DFT-r2SCAN gives La2NdCuAl2O9 in Imma (remark: 4f moments left out) a largest atomic moment of 0.81 μB, a magnetisation of 0.00 T and a lead of parallel spins over the best other order of -165 meV per magnetic atom.
r2SCAN+rVV10 gives monoclinic Li12Ag12Cu10Te3I32 in #3 (remark: the magnetic order is undecided) a largest atomic moment of 0.06 μB, a magnetisation of 0.00 T, a size of the spin polarisation at Fermi level of 9 % and a lead of parallel spins over the best other order of 0.0 meV per magnetic atom.
DFT-r2SCAN predicts that orthorhombic MoCd7As16 in #23 has a largest atomic moment of 2.57 μB, a magnetisation of 0.00 T and a lead of parallel spins over the best other order of -2 meV per magnetic atom.
DFT-r2SCAN gives orthorhombic NbV2O6 in #31 a largest atomic moment of 1.14 μB, a magnetisation of 0.37 T, a size of the spin polarisation at Fermi level of 100 % and a lead of parallel spins over the best other order of 18 meV per magnetic atom.
r2SCAN+U gives Al3VO6 in C2 a largest atomic moment of 1.49 μB, a magnetisation of 0.00 T and a lead of parallel spins over the best other order of -45 meV per magnetic atom.
r2SCAN+D4 gives V2Mo3Te10 in C2/m a largest atomic moment of 1.06 μB, a magnetisation of 0.00 T and a size of the spin polarisation at Fermi level of 0.00 %.
DFT-r2SCAN predicts that La3Ga5NbO14 in C2 (remark: the magnetic order is undecided) has a largest atomic moment of 0.43 μB, a magnetisation of 0.04 T and a lead of parallel spins over the best other order of 0.0 meV per magnetic atom.
DFT-r2SCAN predicts that epsilon-Fe5Al8 has a largest atomic moment of 2.39 μB, a magnetisation of 0.00 T, a size of the spin polarisation at Fermi level of 0.00 % and a lead of parallel spins over the best other order of -31 meV per magnetic atom.
DFT-r2SCAN gives cubic Ni6RhO8 in #225 a largest atomic moment of 1.60 μB, a magnetisation of 0.08 T, a size of the spin polarisation at Fermi level of 99 % and a lead of parallel spins over the best other order of -125 meV per magnetic atom.
DFT-r2SCAN predicts that tetragonal LuTiSi in #129 has a largest atomic moment of 0.65 μB, a magnetisation of 0.10 T, a size of the spin polarisation at Fermi level of 33 % and a lead of parallel spins over the best other order of 14 meV per magnetic atom.
DFT-r2SCAN predicts that trigonal Gd3O(CO3)3(OH) in #159 (remark: the magnetic order is undecided) has a largest atomic moment of 6.82 μB, a magnetisation of 0.00 T and a lead of parallel spins over the best other order of 0.0 meV per magnetic atom.
r2SCAN+U predicts that monoclinic KNi2Al2SbSi2O12 in #5 has a largest atomic moment of 1.70 μB, a magnetisation of 0.00 T and a lead of parallel spins over the best other order of -1 meV per magnetic atom.
r2SCAN+rVV10 gives trigonal Ti3S7 in #147 a largest atomic moment of 0.23 μB, a magnetisation of 0.00 T, a size of the spin polarisation at Fermi level of 0.00 % and a lead of parallel spins over the best other order of -5.7 meV per magnetic atom.
DFT-r2SCAN predicts that hexagonal Sc3TiC2 in #194 (remark: the magnetic order is undecided) has a largest atomic moment of 0.61 μB, a magnetisation of 0.08 T, a size of the spin polarisation at Fermi level of 6 % and a lead of parallel spins over the best other order of 0.8 meV per magnetic atom.
DFT-r2SCAN predicts that florenskyite (TiFeP) has a largest atomic moment of 2.05 μB, a magnetisation of 0.00 T, a size of the spin polarisation at Fermi level of 0.00 % and a lead of parallel spins over the best other order of -52 meV per magnetic atom.
DFT-r2SCAN gives Mn10RhPd33I2 in Amm2 (remark: the magnetic order is undecided) a largest atomic moment of 4.21 μB, a magnetisation of 0.18 T, a size of the spin polarisation at Fermi level of 8 % and a lead of parallel spins over the best other order of -31 meV per magnetic atom.